DFT results

Q: What does DFT-LDA give for Se on the O site in O1-nickel dioxide (P-3m1, trigonal) (1 in 18)?
A: The calculated largest spacing between adjacent energy levels near the Fermi level is 0.391 eV and the calculated HOMO-LUMO gap is 0.391 eV.

Task: estimate the DFT (r2SCAN) result for the AlZn2NO2(100) surface (Cmc21, orthorhombic) (9.5 Å film).
Answer: specific surface energy 0.97 J/m²

Q: What does DFT (PBEsol) give for TiFeAs (P-62m)?
A: The D(E) averaged from about 0.4 eV below to about 0.4 eV above EF is 0.822 states/eV per atom.

Q: What does DFT (PBEsol) give for the (100) facet of SrAl2Te4 (strontium aluminum telluride) (P4/nbm, tetragonal) (12.3 Å film)?
A: The calculated band gap is 1.78 eV.

Task: estimate the PBE0 result for GaAl3Sb2As2 (Cmm2, orthorhombic).
Answer: calculated band gap 1.78 eV

Q: What does DFT (PBEsol) give for Ru6Cu2IrCo6 intermetallic (Cm, monoclinic) (remark: not the ground state)?
A: The mean bond length at the Ir site for 12-fold coordination is 2.591 Å and the mean bond length at the Cu site for 12-fold coordination is 2.597 Å.

Q: What does hybrid DFT (HSE06) give for CoLaGeN (P4/nmm, tetragonal)?
A: The calculated band gap is 0.00 eV.

Q: What does TM give for the (0001) facet of Au2Sb (gold antimonide) (P63/mmc, hexagonal) (12.8 Å film)?
A: The specific surface energy is 1.37 J/m².